Calculated properties

Q: What does HSE06 give for N substituting for P (site 2 of 2) in GaAl5P3Sb3 [Pmm2] (1 in 6)?
A: The calculated gap between the highest occupied and lowest unoccupied levels is 0.000 eV.

Task: estimate the HSE06 result for the Ti_Ga defect (site 3 of 3) in Ga7AlAs8 [R3] (1 in every 14 substituted).
Answer: calculated gap between the highest occupied and lowest unoccupied levels 0.568 eV, total magnetization of the cell 1 μB and largest local spin magnetic moment μ_spin 0.890 μB

Q: What does r2SCAN+D4+SOC give for the neutral P_Ga defect (site 1 of 6) in Ga6P4AsSb [Pm] (24-atom supercell)?
A: The calculated gap between the highest occupied and lowest unoccupied levels is 0.000 eV.

Task: estimate the WC result for the Br_Te defect (8-fold site) in Tl4PbTe3 [I4/mcm] (1 in every 12 substituted).
Answer: calculated gap between the highest occupied and lowest unoccupied levels 0.000 eV

Q: What does B1WC give for the Na_Ga defect in InGaZnO4 [R3m] (1 in every 4 substituted)?
A: The calculated gap between the highest occupied and lowest unoccupied levels is 0.000 eV, the total magnetization of the cell is 2 μB and the largest local spin magnetic moment μ_spin is 0.243 μB.

Q: What does LDA give for the neutral V_S defect (site 2 of 4) in SnPt2S4Se2 [P3m1] (36-atom supercell)?
A: The calculated gap between the highest occupied and lowest unoccupied levels is 0.178 eV.

Task: estimate the HSE06 result for a neutral As interstitial in Ga6NP2As3 [C2] (36-atom cell).
Answer: calculated gap between the highest occupied and lowest unoccupied levels 0.000 eV and largest local spin magnetic moment μ_spin 0.190 μB

Q: What does r2SCAN give for Cd3Zn5O8 [P3m1]?
A: The calculated gap between the highest occupied and lowest unoccupied levels is 0.035 eV.